- Sn4Cu2Au, slab model of the (0001) surface, thickness: approx. 9 Å, indexing: ordered cell, substitution: In for outermost Sn: HSEsol density of states within about 0.2 eV of the Fermi energy 0.470 states/eV per atom
- YScPd2Ga2 (space group P-3m1), (11-20) surface, 8.8 Å film: WC density of states within about 0.2 eV of the Fermi energy 0.836 states/eV per atom
- SnAu2Ba2 (space group #71), (010) surface plane, 9.6 Å slab: r2SCAN (remark: doubtful) density of states within about 0.2 eV of the Fermi energy 0.312 states/eV per atom
- InTeS (space group #63), (001) surface plane, 14.2 Å slab: r2SCAN density of states within about 0.2 eV of the Fermi energy 0.265 states/eV per atom
- CoRuTa2Si2 (space group #166), (11-20) surface plane, 3.9 Å slab: r2SCAN density of states within about 0.2 eV of the Fermi energy 0.968 states/eV per atom
- Pd4Pt3Hf (space group #71), (010) surface plane, 6.0 Å slab: r2SCAN+SOC density of states within about 0.2 eV of the Fermi energy 0.911 states/eV per atom
- La5CS4 (space group #87), (110) surface plane, 12.9 Å slab: optB88-vdW density of states within about 0.2 eV of the Fermi energy 0.431 states/eV per atom
- 1T'-WTe2 (space group P21/m), sheet, 4 layers: rev-vdW-DF2 density of states within about 0.2 eV of the Fermi energy 0.196 states/eV per atom
- RuTa4 (space group #87), (110) surface plane, 5.1 Å slab: HSE06 density of states within about 0.2 eV of the Fermi energy 1.159 states/eV per atom
- TaSSe (space group #160), free-standing 2D crystal, 2-layer stack: LDA density of states within about 0.2 eV of the Fermi energy 0.797 states/eV per atom
- IrFe3, slab model of the (100) surface, ~8 Å slab cut parallel to {0001} of the hexagonal parent structure, with Ru occupying the outermost Fe sites: PBEsol density of states within about 0.2 eV of the Fermi energy 1.267 states/eV per atom, spin polarisation in the vicinity of the Fermi level 9.33 %, maximum spin magnetic moment on a single atom 1.111 Bohr magnetons
- AgAuSc, slab model of the (110) surface, ~7 Å thick, outermost Ag replaced by Cd: WC density of states within about 0.2 eV of the Fermi energy 0.570 states/eV per atom
- Mg4Pt5Cu (space group P4/mmm): HSE06 density of states within about 0.2 eV of the Fermi energy 0.197 states/eV per atom
- InAgAu (space group #107): OFR2 density of states within about 0.2 eV of the Fermi energy 0.267 states/eV per atom
- SnAs (tin arsenide) (space group #160): r2SCAN+D3(BJ) density of states within about 0.2 eV of the Fermi energy 0.040 states/eV per atom
- ScLaP (space group #139): TASK density of states within about 0.2 eV of the Fermi energy 1.024 states/eV per atom
- RuV3 (space group #63), (001) surface plane, 10.4 Å slab: HSE03 density of states within about 0.2 eV of the Fermi energy 0.740 states/eV per atom
- NbPdSi (space group Pnma), (110) surface, 6.5 Å film: HSE06 density of states within about 0.2 eV of the Fermi energy 0.489 states/eV per atom
- Y3FeAg, (010) film, about 8 Å thick (on the ordered crystal's own axes): r2SCAN density of states within about 0.2 eV of the Fermi energy 0.970 states/eV per atom
- V3W (space group Cmcm), (001) surface, 4.3 Å film: PBEsol density of states within about 0.2 eV of the Fermi energy 1.585 states/eV per atom
- SnIn2Au6 (space group #12): HISS density of states within about 0.2 eV of the Fermi energy 0.242 states/eV per atom
- Ni2Co2GeSi3 (space group #42), (110) surface plane, 8.8 Å slab: LDA density of states within about 0.2 eV of the Fermi energy 0.617 states/eV per atom, maximum spin magnetic moment on a single atom 0.000 Bohr magnetons
- Ga2Zn2LaCa2 (space group #166): OFR2 density of states within about 0.2 eV of the Fermi energy 0.470 states/eV per atom
- TiTa3C4 (space group #139): PBEsol density of states within about 0.2 eV of the Fermi energy 0.308 states/eV per atom